Task: estimate the r²SCAN result for Sc3GaCN (space group P-3m1).
Answer: average Sc Bader charge 1.69 e, average Ga Bader charge -1.10 e, average C Bader charge -2.03 e and average N Bader charge -1.94 e

Q: What does r²SCAN give for LaAuAs (space group P63/mmc)?
A: The resistivity × MFP, worst axis is 284 ×10⁻¹⁶ Ω m².

Q: What does r²SCAN give for monoclinic Ca₃YZr₂As₆ (space group C2/m)?
A: The average atomic basin volume of calcium from Bader analysis is 13.9 Å^3, the average atomic basin volume of yttrium from Bader analysis is 15.3 Å^3, the average atomic basin volume of zirconium from Bader analysis is 14.7 Å^3 and the average atomic basin volume of arsenic from Bader analysis is 33.6 Å^3.

Q: What does r2SCAN+rVV10 give for monoclinic AgBiO₂ (space group P2₁/m)?
A: The bulk elastic modulus is 53 GPa.